Calculations on SnGe3 (P-4m2) with HSE06 with spin-orbit coupling yield a k-space distance between the Weyl points nearest E_F (HSE06) of 0.00 Å⁻¹ and a common logarithm of the number of conduction electrons per cubic centimetre at room temperature at the HSE06 level of 18.7.

With HSE06 with spin-orbit coupling, we obtain for HgGaSbTe (R3m) a k-space distance between the Weyl points nearest E_F (HSE06) of 0.00 Å⁻¹ and a common logarithm of the number of conduction electrons per cubic centimetre at room temperature at the HSE06 level of 17.4.